reaction [ReO3(OH)(H2O)] + C2H5NO2 ⇌ [ReO3(C2H4NO2)(H2O)] + H2O in aqueous solution, ligand, in any protonation state: glycinate / LC-ωPBE-D3(BJ)/SMD//B3LYP-D4 with no outer waters (remark: not checked against measurements, and ωB97M-V/SMD's mean absolute error on binding constants is 9.3 log units) / decimal logarithm of the equilibrium constant K at 25 °C: 4.4
binding of HSO4⁻ to [Sn(SO4)(OH)2(H2O)3] in water with uptake of one H⁺ to form [Sn(HSO4)(SO4)(OH)(H2O)3] and H2O, ligand, in any protonation state: sulfate / ωB97M-V/SMD//B3LYP-D4 with 12 explicit outer waters (remark: not checked against measurements, and ωB97M-V/SMD's mean absolute error on binding constants is 2.5 log units) / decimal logarithm of the equilibrium constant K at 25 °C: -2.9 / standard free energy of reaction (ΔG°_r, 25 °C): 16.8 kJ/mol
Zr(OH)4(H2O)2 + C4H6O4 = Zr(C4H4O4)(OH)2(H2O)2 + 2 H2O (aqueous), ligand, in any protonation state: succinate / PBE0-D3(BJ)/SMD//B3LYP-D4 with 12 explicit outer waters (remark: not checked against measurements, and ωB97M-V/SMD's mean absolute error on binding constants is 2.5 log units) / decimal logarithm of the equilibrium constant K at 25 °C: 5.1
reaction [As(H2PO4)(OH)2] + H3PO4 ⇌ [As(H2PO4)2(OH)] + H2O in aqueous solution, ligand, in any protonation state: phosphate / LC-ωPBE-D3(BJ)/SMD//B3LYP-D4 with no outer waters (remark: not checked against measurements, and ωB97M-V/SMD's mean absolute error on binding constants is 9.3 log units) / decimal logarithm of the equilibrium constant K at 25 °C: 1.3
the aqueous equilibrium [Ru(OH)4(H2O)2] + HSO4⁻ + H⁺ ⇌ [RuO(SO4)(H2O)4] + H2O, ligand, in any protonation state: sulfate / PBE0-D3(BJ)/SMD//B3LYP-D4 with 12 explicit outer waters (remark: not checked against measurements, and ωB97M-V/SMD's mean absolute error on binding constants is 2.5 log units) / decimal logarithm of the equilibrium constant K at 25 °C: 2.6
reaction [MoO2(C2HO4)2(H2O)] + C2H2O4 ⇌ [MoO2(C2HO4)2(C2H2O4)] + H2O in aqueous solution, ligand, in any protonation state: oxalate / ωB97M-V/SMD//B3LYP-D4 with no outer waters (remark: not checked against measurements, and ωB97M-V/SMD's mean absolute error on binding constants is 9.3 log units) / decimal logarithm of the equilibrium constant K at 25 °C: -3.6 / standard free energy of reaction (ΔG°_r, 25 °C): 20.3 kJ/mol